Calculated properties

Within transition-state theory on rev-vdW-DF2, a single Pt adatom on clean MgO(100) (remark: the same calculation in r2SCAN+rVV10 missed its lab check on barriers; the prefactor is assumed, and may be tenfold off) is found to have a surface-diffusion hop rate per path, lowest-barrier direction, 25 °C of 0.00027 s⁻¹, a surface-diffusion hop rate per path, lowest-barrier direction, 100 °C of 0.66 s⁻¹, a surface-diffusion hop rate per path, lowest-barrier direction, 250 °C of 5200 s⁻¹ and a surface-diffusion hop rate per path, lowest-barrier direction, 400 °C of 790000 s⁻¹.
N on O's site next to Si on Hf's site in HfZrO4 [Pc] (polar orthorhombic phase, Hf and Zr in alternate (001) planes, charge +3, on the O site with 2 Hf at 2.04 to 2.13 Å and 1 Zr at 2.17 Å) was studied in r²SCAN (remark: such values missed their lab check, which had only other elements), where its initial-state Zr 3d core-level binding energy shift relative to the pristine crystal for an atom 3.3 Å from the defect center equals 0.44 eV, its initial-state Hf 4f core-level binding energy shift relative to the pristine crystal for an atom 3.3 Å from the defect center equals 0.40 eV and its initial-state Zr 3d core-level binding energy shift relative to the pristine crystal for an atom 3.5 Å from the defect center equals 0.63 eV.
Within RPBE ΔSCF on r2SCAN+rVV10 geometries, a Mo atom (bonded to 4 N, and to 3 Mo of the surface) of intact adsorbed Mo(NMe2)4 on bare Mo(110) (coverage 0.89 per nm²) (remark: its lab check passed, but had no case like this; partly dissociated, with a bond stretched by over 18%; less sure for a transition metal in a compound) is found to have an E$_B$(Mo 3d5/2) (E$_F$ = 0, calibrated to one experimental line) of 228.21 eV and a ΔE$_B$(Mo 3d5/2) relative to the substrate line of 0.31 eV.
single-layer α-In$_2$Se$_3$-structured AlInSe$_3$ with atomic planes Se/Al/Se/In/Se from the bottom up (relaxed from a polar start, fourfold metal below and sixfold above) was studied in PBEsol with spin-orbit coupling (remark: not checked against measurements; another form is lower than the polar one), where its E$_{VBM}$(Γ) − E$_{vac}$ (top side) equals -6.032 eV and its conduction band edge at Γ with respect to the vacuum level above the slab equals -5.146 eV.
rutile GeO2 (P42/mnm) with H on 2.08% of the O sites (1.5×10²¹ cm⁻³) (periodic array of neutral dopants, at the undoped r2SCAN lattice, no spin-orbit coupling) was studied in r²SCAN (remark: the same calculation in HSE06 missed its lab check), where its theoretical Δ(E$_C$ − E$_V$) on doping for the host-like band edges equals 0.288 eV.
An F atom (in F5W; bonded to W; F-W 1.88 Å) of the adsorbed product of the step WF6 → WF5* + F* on bare GaN(10$\bar{1}$0) surface (coverage 1.01 per nm²) was studied in r2SCAN+rVV10 (remark: the product may have lower forms), where its vertical position with respect to the top non-H surface atom prior to adsorption equals 3.8 Å.
the gas-phase formation of MoO(CH$_3$CH$_2$O)Cl$_3$ and HCl from MoOCl$_4$ and CH$_3$CH$_2$OH by protonolysis was studied in ωB97X-D3(BJ), where its activation entropy at 298 K and 1 bar relative to the separated reactants on the singlet surface equals -173.3 J/(mol K) and its ΔZPE‡ (singlet, relative to separated reactants) equals -8.1 kJ/mol.
Within G₀W₀@r2SCAN + r2SCAN+rVV10 relaxation energies, the $\mathrm{Pt_{Al}}$ defect in cubic In$_3$AlAs$_4$ [P$\bar{4}$3m] (an ordered alloy) (remark: spin-orbit coupling matters here, and is left out; less sure for a partly filled d or f shell; a charge may not be stable; a lower state may be missing; not converged with the cell's size; not checked against measurements) is found to have a double donor level (2+/+) above E$_v$ of 0.21 eV.
the polar Pca2₁ phase of Hf$_{0.25}$Zr$_{0.75}$O$_2$ with 3.12 cat.% Mg and compensating vacancies on 1.56% of O sites (stress-free, one quasi-random Zr24Hf7MgO63 cell, uniform polarization reversal with the polar and spacer layers swapping roles) was studied in GGA-PBEsol (remark: not checked against measurements), where its barrier height for polarization switching equals 46.1 meV per formula unit, its relative energy of the reversed state (initial state = 0, dopants not redistributed) equals 18.7 meV per formula unit and its P$_s$ along c (ΔP/2) equals 50.5 μC/cm².
Within B3LYP-D4/C-PCM with no outer waters, [Hf(C$_6$H$_8$N$_3$O$_2$)(OH)$_3$(H$_2$O)] (solvent: water) (capped octahedral, singlet, ligand bound by 1 amine N, 1 carboxyl O and 1 ring N, protonated at ring N; ligand, in any protonation state: L-histidinate) is found to have a highest harmonic vibrational frequency of 3837 cm^-1.
Within RPBE//r2SCAN+rVV10, initially clean Rh(111) after adsorption of 12.1 Br atoms per nm² (0.75 nm² cell) (remark: a rebuilt layer, which a real surface needn't reach; r2SCAN+rVV10 missed its lab check on level shifts; r2SCAN+rVV10's magnetism here may be an artefact) is found to have an E$_{vac}$ − E$_F$ of 6.27 eV and a Δφ vs. the unmodified surface of 1.28 eV.
an extra Sb atom in amorphous Ti37Al27C36 (relaxed from the largest voids, mean over sites) was studied in r²SCAN (remark: not checked against measurements; a learned potential made the glass; an estimate, as the glass settled further at some sites), where its E$_{sol}$ (ref. bulk Sb) equals 1.12 eV.
Within RPBE + transition-state theory with a kT/h prefactor, a vacant O site near the interface of orthorhombic-phase HfO$_2$(100) on amorphous SiO$_2$ (1.8 Å into the orthorhombic HfO2 from interface 1, total charge 0, reaction: the O vacancy + H2 → 2 H on its cations) (remark: one path at one site in one model; an end point may not be fully relaxed; more than one step, with one saddle converged; not checked against measurements) is found to have a base-10 logarithm of the zero-point-corrected forward rate in s⁻¹ at 125 °C of 6.0 and a base-10 logarithm of the zero-point-corrected forward rate in s⁻¹ at 400 °C of 9.1.
S diffusion from a deeper to a shallower site at Si/Ti-terminated Ti$_5$Si$_3$(0001) (2.1 S atoms/nm², from its most stable site up to 2.15 Å deep to that on the surface) was studied in BEEF-vdW + harmonic transition-state theory on rescaled rev-vdW-DF2 geometries and vibrations (remark: not checked against measurements), where its log₁₀ k (T = 200 °C, k in s⁻¹) equals -15.3, its log₁₀ k (T = 300 °C, k in s⁻¹) equals -10.4 and its log₁₀ k (T = 400 °C, k in s⁻¹) equals -6.9.
Within transition-state theory with Eckart tunneling on r2SCAN-D4//ωB97X-D3(BJ), the gas-phase protolysis Rh(EtCp)(chd) + HBr → Rh(chd)Br + EtCpH (EtCpH: 1-ethylcyclopentadiene, chd: 1,3-cyclohexadiene) (remark: the same calculation in ωB97M-V missed its lab check on rates) is found to have a log₁₀[k$_∞$(100 °C)/(cm³ molec⁻¹ s⁻¹)] of -19.6, a log₁₀[k$_∞$(200 °C)/(cm³ molec⁻¹ s⁻¹)] of -18.4, a log₁₀[k$_∞$(300 °C)/(cm³ molec⁻¹ s⁻¹)] of -17.6 and a log₁₀[k$_∞$(400 °C)/(cm³ molec⁻¹ s⁻¹)] of -17.0.
Within r²SCAN, a nearest-neighbor $\mathrm{C_{O}}$–$\mathrm{Nb_{Zr}}$ pair in baddeleyite (ZrO$_2$) (charge -2, at a 4-fold site of O, C1 symmetry) is found to have a carbon–niobium bond distance in the defect center of 2.013 Å and a net μ$_{spin}$ of 1 μB.
Within PBEsol on rescaled r2SCAN geometries, one C atom captured by the Ta monovacancy in hexagonal TaB$_2$ [P6/mmm] (C next to 3 B, host B displaced off the lattice sites, including the vacancy's formation, C taken from diamond, removed Ta referred to the pure element) (remark: not checked against measurements; the real crystal is probably full of vacancies, unlike this ideal one) is found to have a solution energy without ZPE correction of 5.16 eV.
a single adatom of C on a one-layer-thick MoSe$_2$ sheet was studied in r2SCAN+rVV10 (remark: not checked against measurements; one such structure, met by chance), where its adsorption energy relative to the gas-phase atom after incorporation into or restructuring of the surface equals -4.477 eV.
Fe dopant on the Si sublattice at the C-core Lomer dislocation (pure edge) in cubic SiC [F$\bar{4}$3m] (Burgers vector 1/2⟨110⟩, line along ⟨110⟩, glide plane (001), core structure: 5/7 ring, one defect per 12.3 Å of line) was studied in r²SCAN (remark: not checked against measurements; the crystal between the cell's cores is strongly sheared), where its core-site defect level (+1/-1) above bulk E$_v$ equals 0.63 eV, its +1/0 charge-state transition energy in the bulk crystal, away from the dislocation, referenced to the bulk valence band edge equals 0.65 eV and its 0/-1 charge-state transition energy in the bulk crystal, away from the dislocation, referenced to the bulk valence band edge equals 0.93 eV.
Within r2SCAN+rVV10, a free-standing (111) film of 6 cation layers cut from monoclinic (P21/c) ZrO2 (bare, doped with 1 La for Zr and 1 interstitial H per 49 Å² cell, dopants in the outermost cation layer) (remark: this method missed its lab check) is found to have a dopant segregation energy (mid-film reference, negative when segregation is favored) of -2.518 eV per La.
Within HSE06 ΔSCF on r2SCAN geometries, a Ga atom (with a share of the trapped electrons; neighbours O at 1.88, 1.88, 2.08 and 2.14 Å; nearest metal In at 2.71 Å; 1.79 Å from the defect) at an O vacancy with one H 2.3 Å away (charge -1; as H on metal; the missing O was bonded to 3 In and 1 Ga; the metals nearest to the vacant site are Ga at 1.8 Å, In at 2.1 Å, In at 2.3 Å, In at 2.7 Å and Zn at 3.0 Å) in amorphous In-Ga-Zn oxide (In:Ga:Zn = 3:1:2) (remark: not checked against measurements; a learned potential made the glass; the structure isn't a minimum in HSE06; it may ionize in a larger cell; metals trap two of the electrons, and in HSE06 such forms are almost never as stable as charge +1; without the cell's charged background, about 0.2 eV higher per unit of positive charge) is found to have a Ga 2p core-level shift (CLS) from the mean Ga binding energy in the pristine film of -0.93 eV.
Within HSE06 ΔSCF on r2SCAN+rVV10 geometries, a Cl atom (bonded to Mo) of intact adsorbed MoCl5 on α-cristobalite SiO$_2$(101) surface with 4.9 single silanol groups per nm² (coverage 0.61 per nm²) (remark: its lab check passed, but had no case like this) is found to have a BE(Cl 2p3/2) relative to E$_{vac}$ of the surface prior to adsorption (single-line experimental calibration) of 205.26 eV.
Within HSE06 on r2SCAN geometries, a Ga atom (neighbours O at 1.82, 1.82 and 1.91 Å; H at 1.56 Å; nearest metal In at 3.01 Å; 1.56 Å from the defect) at an O vacancy holding one H (charge +1; as H on metal; the missing O was bonded to 2 In, 1 Ga and 1 Zn; nearest metals Ga at 1.7 Å, In at 2.2 Å, In at 2.3 Å, Zn at 2.7 Å and Ga at 3.2 Å) in a-InGaZnO (In:Ga:Zn = 3:1:1) (remark: such values missed their lab check; a learned potential made the glass; includes a lasting rearrangement of the glass) is found to have a C_Q (e²qQ/h) of ⁷¹Ga of 24.3 MHz and an electric-field-gradient (EFG) asymmetry η of 0.46.
An O atom (bonded to 3 In and 1 Zn; 3.56 Å from the defect) at two interstitial H from a split H2 (charge 0; as one H on metal and a hydroxyl; the metals nearest to either H are In at 1.8 Å, Zn at 2.3 Å, Zn at 2.4 Å, In at 2.8 Å and In at 2.8 Å) in amorphous oxide of In and Zn in the atomic ratio 5:1 was studied in HSE06 on r2SCAN geometries (remark: such values missed their lab check; a learned potential made the glass), where its electric quadrupole coupling constant C_Q of the O-17 nucleus equals 1.40 MHz.
Within r2SCAN+rVV10 on rescaled r2SCAN geometries, P diffusing interstitially in cubic AuAl$_2$ [Fm$\bar{3}$m] (at rest P takes a site of Au and pushes that atom out) (remark: not checked against measurements; the lowest interstitial has a host atom off its site, which may take a high barrier to reach; in the undisturbed crystal it would dissolve less, bind to vacancies more strongly and perhaps move faster; reaching this path from the most stable site may cost more) is found to have a classical energy barrier to three-dimensional migration (no ZPE) of 1.17 eV and an energy barrier to diffusion in 3D with zero-point vibrational energy from r2SCAN of 1.17 eV.
Within r²SCAN, an O atom (bonded to 4 Zn; 3.16 Å from the defect) at an O vacancy holding one H (charge -1; as H on metal; the missing O was bonded to 2 In and 1 Zn; nearest metals Zn at 1.9 Å, In at 2.1 Å, In at 2.2 Å, Zn at 2.6 Å and Zn at 2.9 Å) in amorphous oxide of In and Zn in the atomic ratio 1:3 (remark: such values missed their lab check; a learned potential made the glass; it may ionize in a larger cell; metals trap two of the electrons, and in HSE06 such forms are almost never as stable as charge +1; the sign means little, as η is near 1) is found to have an electric quadrupole coupling constant C_Q of the O-17 nucleus of 1.98 MHz and an electric-field-gradient (EFG) asymmetry η of 0.93.
Within GGA-PBEsol, Al- and Cl-doped o-ZrO$_2$ (Pca2₁), Al on 3.12% of cation sites and Cl on 1.56% of anion sites (stress-free, one quasi-random Zr31AlO63Cl cell, uniform polarization reversal with oxygen crossing the cation planes, through Pbcm) (remark: the same calculation in r2SCAN+rVV10 missed its lab check; real films switch at far lower fields) is found to have a forward intrinsic coercive field (maximum-slope estimate from the switching path) of 13.1 MV/cm and a backward intrinsic coercive field (maximum-slope estimate from the switching path) of 13.1 MV/cm.
Within PBEsol on rescaled r2SCAN geometries, an extra N atom in amorphous Ta4N (mean over cells, without zero-point energy) (remark: not checked against measurements; exchange with the host's own atoms wasn't searched, and may be easier; for H in metallic glasses such barriers are mostly above the measured ones; a learned potential made the glass) is found to have an activation energy Q$_p$ for permeation from gaseous N$_2$ on a per-atom basis of -0.78 eV and a diffusion activation energy of 2.17 eV.
One N2 molecule in amorphous TiO2 was studied in r2SCAN+rVV10 (remark: not checked against measurements; a learned potential made the glass; in some cells the gas only turns or shifts at the saddle, or the barrier is only a lower bound for its path, or a lower path may be missing, or one of the path's saddles is unconfirmed, so the barrier may be too low), where its median percolation barrier for permeation through 5 glass cells, each measured from the free gas equals 3.95 eV, its E$_{perm}$ incl. ZPE (top of easiest path through the glass vs. free gas, median of 5 cells) equals 4.05 eV, its energy barrier for diffusion along the easiest path through the glass (highest point minus lowest-energy site, median of 5 supercells) equals 2.84 eV and its ZPE-corrected diffusion barrier (highest point on the lowest-barrier path through the glass, relative to the most stable site, median of 5 cells) equals 2.84 eV.
Within r2SCAN+rVV10 with HSE06 band edges, interstitial Fe in ZnTe [F-43m] (remark: a lower state may be missing; the guest may have taken a host atom's site; such peaks were too low in GaN) is found to have a PL peak position for radiative hole capture by the 0 charge state of 1.12 eV.
the first saddle point on the reaction path for Mo–O bond rupture by HF in water-solvated MoO$_2$(OH)-OMoO$_2$OH (cluster model for MoO$_3$) (no further explicit waters, etchant at 1 mol/L, a path on which the metal first binds the new group; at this point: Mo-F forms and H transfer) was studied in ωB97M-V/SMD//B3LYP-D4, where its Mo-O Wiberg bond order (bond to the leaving group) equals 0.53, its IAO charge on the central Mo atom equals 1.94 e, its leaving O atom charge (IAO) equals -0.75 e and its WBI(Mo–F, forming) equals 0.21.
A Si atom (bonded to 4 C at 1.85 to 1.90 Å; 3.6 Å from the defect's centre; 5.8 Å into the 4H-SiC from the interface at the Si face (0001) of 4H-SiC) at interstitial H (charge -1; 7.0 Å into the 4H-SiC from the interface at the C face (000-1) of 4H-SiC) in a stack of SiO$_2$ on the {0001} faces of 4H-SiC (structural model 3) was studied in PBEsol ΔSCF on HSE06 geometries (remark: atoms' shifts narrowly missed their lab check; one small model of the interface; the frozen core made Si's shifts 12% too large in test molecules), where its Si 2p CLS vs. the same atom with the defect absent equals -0.38 eV, its initial-state Si 2p binding energy shift relative to the same atom in the defect-free structure equals -0.38 eV and its final-state contribution to the Si 2p core-level shift relative to the same atom without the defect equals 0.00 eV.